First-principles data

HSE06 ΔSCF on r2SCAN geometries gives a pair made of the Al vacancy and an interstitial H atom (V_{Al}–H_{i}) in α-aluminum oxide (charge -2, atom: Al with 6 O at 1.84 to 1.98 Å, 2.5 Å from the defect) (remark: such values missed their lab check, which had only other elements) an Al 2p core-level binding energy shift from the defect-free crystal of -1.42 eV.

PBEsol ΔSCF on r2SCAN geometries predicts that an interstitial H atom (H_{i}) in aluminum nitride (charge +1, atom: Al with 4 N at 1.83 to 2.09 Å and 3 Al at 2.59 Å, 2.0 Å from the defect) (remark: such values missed their lab check, which had only other elements) has an Al 2p core-level binding energy shift from the defect-free crystal of 0.89 eV.